Computed values

r²SCAN+rVV10//rev-vdW-DF2 predicts that CH3CCH on the Al/Ir-terminated (110) surface of IrAl (remark: the same calculation in rev-vdW-DF2 missed its lab check) has an E_ad (negative = bound) of -3.02 eV and a formation energy relative to CH4(g) and H2(g) of 2.29 eV.